Calculated properties

harmonic transition-state theory on RPBE//rev-vdW-DF2 gives *HCHO → *HCO + *H on Al3Ti(110) (Al-terminated) a log10 of the forward rate coefficient in s⁻¹ at 200 °C of 5.5, a log10 of the forward rate coefficient in s⁻¹ at 300 °C of 6.9, a log10 of the forward rate coefficient in s⁻¹ at 400 °C of 7.9, a log10 of the site-normalized backward rate constant in s⁻¹ at unit coverages, 300 °C of 10.2 and a log10 of the reactive sticking coefficient at 300 °C of -3.9.